When Nb on Hf's site next to interstitial N in monoclinic HfO2 (P21/c) (charge 0, on the O site with 3 Hf at 2.04 to 2.14 Å) is calculated with r²SCAN (remark: such values missed their lab check), the O 1s binding energy shift relative to defect-free bulk in the initial-state approximation (single atom 1.0 Å from the defect centre) is 1.66 eV, the oxygen 1s initial-state core-level shift (CLS) in binding energy with respect to the pristine crystal, for the one atom with the lower value among 2 inequivalent types 2.2 Å from the center of the defect is -0.07 eV, the O 1s BE shift vs. defect-free bulk in the initial-state approximation (single atom 2.2 Å from the defect centre, higher-valued of 2 environments at this distance) is 0.44 eV, the O 1s binding energy shift relative to defect-free bulk in the initial-state approximation (single atom 2.6 Å from the defect centre) is 0.19 eV, the O 1s binding energy shift relative to defect-free bulk in the initial-state approximation (single atom 2.7 Å from the defect centre) is 0.18 eV and the O 1s binding energy shift relative to defect-free bulk in the initial-state approximation (single atom 2.9 Å from the defect centre) is 0.21 eV.
When an O vacancy close to the o-HfO2(100)/a-SiO2 heterointerface (4.5 Å into the orthorhombic HfO2 from interface 1, at a site bonded to 3 Hf) is calculated with HSE (remark: one site in one model), the net spin magnetic moment in charge state +1 is 1 Bohr magnetons, the shortest Hf–Hf internuclear distance across the vacancy with defect charge q = +1 is 3.66 Å and the Hirshfeld spin on the main spin-bearing atom, Hf, q = +1 is 0.27 Bohr magnetons.
We ran r²SCAN on an O vacancy holding one H (charge 0; as H on metal; the missing O was bonded to 2 In and 1 Zn; nearest metals In at 1.9 Å, Zn at 2.0 Å, In at 2.5 Å, Ga at 3.3 Å and In at 3.5 Å) in a-In–Ga–Zn–O with cation ratio In:Ga:Zn = 3:1:1 (remark: not checked against measurements; a learned potential made the glass; it may ionize in a larger cell; this form is never the stable one in HSE06) and found that its square root of the second central moment of the full EPR spectrum due to In, Ga and H hyperfine interactions is 373.7 mT, its overall ESR hyperfine broadening from In, Ga and H nuclei (standard deviation σ, single dominant nucleus excluded) is 30.1 mT and its spin delocalization (participation ratio, fraction of the ~170-atom cell) is 0.041.
We ran DD-PBE0 on interstitial H in non-crystalline Ga-Zn oxide of metal ratio Ga:Zn = 1:5 (150-atom sample no. 2) (remark: a learned potential made the glass; not checked against measurements) and found that its (+1/-1) transition level below the conduction band minimum (most stable site for each charge state, hydride only for charge -1) is -0.08 eV and its trap depth below EC of the (+1/-1) level, with the energetically preferred site taken for each charge is -0.08 eV.
When CH2C adsorbed on Ir(100) is calculated with rev-vdW-DF2, the Bader charge on the adsorbate (net) is -0.39 e, the change in work function due to adsorption of one adsorbate per 1.19 nm² is -0.32 eV and the harmonic ν_max of the adsorbate is 3075 cm^-1.
When hydrogen at an interstitial site next to a boron dopant on an indium site in zinc-blende indium(III) phosphide (charge 0, spin 1/2, about C3v symmetry, nucleus: H with 1 B at 1.27 Å, part of the defect, 1.94 Å from the atom with the most spin) is calculated with PBEsol on HSE06 geometries (remark: this charge is never the stable one), the isotropic ¹H HFCC a_iso is 82.3 MHz, the T(¹H) (A∥ = A_iso + 2T) is 20.5 MHz and the Voronoi atomic spin population ρ is 0.124 electrons.
When the gas-phase ligand exchange IrCl(CO)3 + SiH2I2 → IrI(CO)3 + SiH2ClI is calculated with transition-state theory with Eckart tunneling on r2SCAN-D4//ωB97X-D3(BJ) (remark: not checked against measurements), the log10(k∞/cm³ molecule⁻¹ s⁻¹) at 100 °C is -22.3, the log10(k∞/cm³ molecule⁻¹ s⁻¹) at 200 °C is -20.9, the log10(k∞/cm³ molecule⁻¹ s⁻¹) at 300 °C is -20.0 and the log10(k∞/cm³ molecule⁻¹ s⁻¹) at 400 °C is -19.3.
When calcium at an interstitial site in c-elemental silicon (charge 0, spin 1, about C3v symmetry, nucleus: Si with 4 Si at 2.34 to 2.36 Å, 4.56 Å from the atom with the most spin, mean of 6 alike) is calculated with HSE (remark: probably depends on the cell's size; rough, as it's sensitive to the k-mesh; the isotropic part lacks core polarization), the Fermi-contact hyperfine coupling a for silicon-29 is -17.3 MHz and the ²⁹Si dipolar hyperfine coupling T (A∥ = a_iso + 2T) is 0.07 MHz.
We ran RPBE//rev-vdW-DF2 on the reaction Ti(CH3)(NH2)Cp2* → Ti(NH2)Cp2* + CH3* on N/Ti-terminated TiN(100) (remark: only an estimate, as no saddle converged) and found that its forward barrier Ea,fwd, referenced to the adsorbed reactant is 0.46 eV.
We ran ωB97M-V/C-PCM//B3LYP-D4 on Zr-O bond breaking by OH⁻(aq) in ZrO2 modeled as a Zr(OH)3-OZr(OH)3 cluster (3 further explicit waters, etchant at 1 mol/L, hydrolysis) (remark: this method missed its lab check; the change with temperature is unreliable; the metal has fewer neighbors than in many solids, so may react far more easily than its film; the metal may hold too few waters; ωB97M-V's barriers on metals are below measured ones; forms with a further bridge, which can be much lower, were left out) and found that its log₁₀(k_TST/s⁻¹) per bond (80 °C, [etchant] = 1 M) is 5.4.
We ran HSE06 ΔSCF on r2SCAN geometries on a Zn atom (neighbours O at 1.92, 2.00 and 2.12 Å; H at 1.63 Å; nearest metal Ga at 2.93 Å; 1.64 Å from the defect) at an O vacancy with one H 3.8 Å away (charge -1; as H on metal; the missing O was bonded to 1 In, 1 Ga and 2 Zn; the metals nearest to the vacant site are Zn at 1.6 Å, In at 1.6 Å, Zn at 2.1 Å, Zn at 2.4 Å and Ga at 2.9 Å) in a-In–Ga–Zn–O with cation ratio In:Ga:Zn = 1:1:4 (remark: not checked against measurements; a learned potential made the glass; it may ionize in a larger cell; metals trap two of the electrons, and in HSE06 such forms are almost never as stable as charge +1; without the cell's charged background, about 0.2 eV higher per unit of positive charge) and found that its Zn 2p binding energy relative to the average for zinc in the defect-free film is 0.60 eV.
We ran GGA-PBEsol on gallium solute at the Σ11[1-10](113) symmetrical tilt grain boundary in face-centered cubic aluminum (one solute atom per 0.93 nm²) (remark: only its sign in r2SCAN was checked against measurements) and found that its solute-induced change in the work of separation per solute atom in the Rice-Wang model, lowest-energy site on either fracture surface (negative = embrittling) is -0.27 eV.